Computed values

r2SCAN+rVV10 predicts that the reaction 1/2 F2(g) → F(surface) on initially bare Cu(100), after adsorbing 15.8 F per nm² (1.01 nm² cell) (remark: this method missed its lab check; a rebuilt layer, which a real surface needn't reach) has a coverage-averaged reaction energy, 0 → this coverage of -3.00 eV and a mean differential reaction energy over the coverage step from 11.8 per nm² to this coverage of -2.63 eV.